At the derived from a calculation of effective masses (r2SCAN on HSE06+D3's structure, without spin-orbit coupling) level, CuScTe₂ in P3m1, No. 156 shows an electron–hole directional contrast (r2SCAN) of 1.6. At the derived from a calculation of effective masses (r2SCAN on HSE06+D3's structure, without spin-orbit coupling) level, KTaTe₂ in P6̄m2, No. 187 shows an electron–hole directional contrast (r2SCAN) of 20.0. At the derived from a calculation of effective masses (r2SCAN on HSE06+D3's structure, without spin-orbit coupling) level, NaGaTe₂ in I4/mcm, No. 140 shows an electron–hole directional contrast (r2SCAN) of 3.2. According to derived from a calculation of effective masses (r2SCAN on HSE06+D3's structure, without spin-orbit coupling), YCuTe2 in P3m1 has an electron–hole directional contrast (r2SCAN) of 4.6.